Formula	Symmetry	Functional	Result
BaSrRu2Si2	P4mm	r²SCAN+rVV10	imaginary dielectric function ε$_{2}$ (interband only) at 0.5 eV 37; imaginary dielectric function ε$_{2}$ (interband only) at 0.75 eV 31; imaginary dielectric function ε$_{2}$ (interband only) at 1 eV 20; imaginary dielectric function ε$_{2}$ (interband only) at 1.25 eV 13; imaginary dielectric function ε$_{2}$ (interband only) at 1.5 eV 9.1; imaginary dielectric function ε$_{2}$ (interband only) at 2 eV 8.7
HfPdZnIn	F-43m	r2SCAN meta-GGA	imaginary dielectric function ε$_{2}$ (interband only) at 3 eV 11; imaginary dielectric function ε$_{2}$ (interband only) at 5 eV 14
Sr$_{2}$Ca$_{6}$Au	Fm-3m, no. 225	r2SCAN meta-GGA	imaginary dielectric function ε$_{2}$ (interband only) at 0.5 eV 50; imaginary dielectric function ε$_{2}$ (interband only) at 0.75 eV 29; imaginary dielectric function ε$_{2}$ (interband only) at 1 eV 24; imaginary dielectric function ε$_{2}$ (interband only) at 1.25 eV 15; imaginary dielectric function ε$_{2}$ (interband only) at 1.5 eV 12; imaginary dielectric function ε$_{2}$ (interband only) at 2 eV 5.7
Fr2Te2Se3	C2/m	r²SCAN+rVV10	imaginary dielectric function ε$_{2}$ (interband only) at 0.5 eV 47; imaginary dielectric function ε$_{2}$ (interband only) at 0.75 eV 18; imaginary dielectric function ε$_{2}$ (interband only) at 1 eV 13; imaginary dielectric function ε$_{2}$ (interband only) at 1.25 eV 13; imaginary dielectric function ε$_{2}$ (interband only) at 1.5 eV 19; imaginary dielectric function ε$_{2}$ (interband only) at 2 eV 8.0
CGaSc2V	P4/mmm, tetragonal	r2SCAN meta-GGA	imaginary dielectric function ε$_{2}$ (interband only) at 3 eV 16; imaginary dielectric function ε$_{2}$ (interband only) at 5 eV 8.6
Ca2Zn3In5	Ibam	r2SCAN meta-GGA	imaginary dielectric function ε$_{2}$ (interband only) at 0.5 eV 21; imaginary dielectric function ε$_{2}$ (interband only) at 0.75 eV 21; imaginary dielectric function ε$_{2}$ (interband only) at 1 eV 22; imaginary dielectric function ε$_{2}$ (interband only) at 1.25 eV 25; imaginary dielectric function ε$_{2}$ (interband only) at 1.5 eV 28; imaginary dielectric function ε$_{2}$ (interband only) at 2 eV 28
BaSn	I41/amd	r2SCAN meta-GGA	imaginary dielectric function ε$_{2}$ (interband only) at 3 eV 13; imaginary dielectric function ε$_{2}$ (interband only) at 5 eV 5.1
Ni$_{6}$AlAs	P4/mmm, no. 123	r2SCAN meta-GGA	imaginary dielectric function ε$_{2}$ (interband only) at 3 eV 9.5; imaginary dielectric function ε$_{2}$ (interband only) at 5 eV 10
Na2CdSn	P63/mmc	r2SCAN meta-GGA	imaginary dielectric function ε$_{2}$ (interband only) at 3 eV 17; imaginary dielectric function ε$_{2}$ (interband only) at 5 eV 4.7
K$_{2}$PdVSe$_{4}$	Fddd, no. 70	r²SCAN+rVV10	imaginary dielectric function ε$_{2}$ (interband only) at 3 eV 5.9; imaginary dielectric function ε$_{2}$ (interband only) at 5 eV 4.1
Ba$_{2}$MgGa$_{3}$	Cm, no. 8	r2SCAN meta-GGA	imaginary dielectric function ε$_{2}$ (interband only) at 3 eV 15; imaginary dielectric function ε$_{2}$ (interband only) at 5 eV 3.9
Mg3IrGa3Ge2	P-62m	r2SCAN meta-GGA	imaginary dielectric function ε$_{2}$ (interband only) at 3 eV 22; imaginary dielectric function ε$_{2}$ (interband only) at 5 eV 7.7
BaPtP$_{2}$	P2/m, no. 10	r2SCAN meta-GGA	imaginary dielectric function ε$_{2}$ (interband only) at 3 eV 9.0; imaginary dielectric function ε$_{2}$ (interband only) at 5 eV 7.9
LaMgGe	P4/nmm, no. 129	r2SCAN meta-GGA	imaginary dielectric function ε$_{2}$ (interband only) at 3 eV 19; imaginary dielectric function ε$_{2}$ (interband only) at 5 eV 6.8
SrYAu$_{2}$Ga$_{2}$	P-3m1, no. 164	r2SCAN meta-GGA	imaginary dielectric function ε$_{2}$ (interband only) at 3 eV 8.2; imaginary dielectric function ε$_{2}$ (interband only) at 5 eV 7.5
PrSeTe2	Cmcm, orthorhombic	r²SCAN+rVV10	imaginary dielectric function ε$_{2}$ (interband only) at 0.5 eV 12; imaginary dielectric function ε$_{2}$ (interband only) at 0.75 eV 21; imaginary dielectric function ε$_{2}$ (interband only) at 1 eV 7.4; imaginary dielectric function ε$_{2}$ (interband only) at 1.25 eV 3.9; imaginary dielectric function ε$_{2}$ (interband only) at 1.5 eV 2.5; imaginary dielectric function ε$_{2}$ (interband only) at 2 eV 1.7
SrPd$_{4}$SbP$_{2}$	P4/mmm, no. 123	r2SCAN meta-GGA	imaginary dielectric function ε$_{2}$ (interband only) at 0.5 eV 48; imaginary dielectric function ε$_{2}$ (interband only) at 0.75 eV 27; imaginary dielectric function ε$_{2}$ (interband only) at 1 eV 22; imaginary dielectric function ε$_{2}$ (interband only) at 1.25 eV 15; imaginary dielectric function ε$_{2}$ (interband only) at 1.5 eV 11; imaginary dielectric function ε$_{2}$ (interband only) at 2 eV 7.7
NbRh$_{3}$Al$_{2}$	P4/mmm, no. 123	r2SCAN meta-GGA	imaginary dielectric function ε$_{2}$ (interband only) at 0.5 eV 22; imaginary dielectric function ε$_{2}$ (interband only) at 0.75 eV 21; imaginary dielectric function ε$_{2}$ (interband only) at 1 eV 22; imaginary dielectric function ε$_{2}$ (interband only) at 1.25 eV 25; imaginary dielectric function ε$_{2}$ (interband only) at 1.5 eV 25; imaginary dielectric function ε$_{2}$ (interband only) at 2 eV 22
KLa$_{4}$Te$_{5}$	Immm, no. 71	r²SCAN+rVV10	imaginary dielectric function ε$_{2}$ (interband only) at 3 eV 2.7; imaginary dielectric function ε$_{2}$ (interband only) at 5 eV 8.3
Cs$_{2}$TlAg$_{2}$Br$_{7}$	I4/mmm, no. 139	r²SCAN+rVV10	imaginary dielectric function ε$_{2}$ (interband only) at 3 eV 0.14; imaginary dielectric function ε$_{2}$ (interband only) at 5 eV 1.2
MgPd$_{2}$Sb	P4/mmm, no. 123	r2SCAN meta-GGA	imaginary dielectric function ε$_{2}$ (interband only) at 3 eV 12; imaginary dielectric function ε$_{2}$ (interband only) at 5 eV 6.9
YSnTe	P4/nmm, no. 129	r²SCAN+rVV10	imaginary dielectric function ε$_{2}$ (interband only) at 3 eV 12; imaginary dielectric function ε$_{2}$ (interband only) at 5 eV 13
SrYAl6	Pmm2	r2SCAN meta-GGA	imaginary dielectric function ε$_{2}$ (interband only) at 0.5 eV 85; imaginary dielectric function ε$_{2}$ (interband only) at 0.75 eV 43; imaginary dielectric function ε$_{2}$ (interband only) at 1 eV 36; imaginary dielectric function ε$_{2}$ (interband only) at 1.25 eV 37; imaginary dielectric function ε$_{2}$ (interband only) at 1.5 eV 37; imaginary dielectric function ε$_{2}$ (interband only) at 2 eV 30
NbSn	P2$_{1}$3, no. 198	r2SCAN meta-GGA	imaginary dielectric function ε$_{2}$ (interband only) at 3 eV 16; imaginary dielectric function ε$_{2}$ (interband only) at 5 eV 14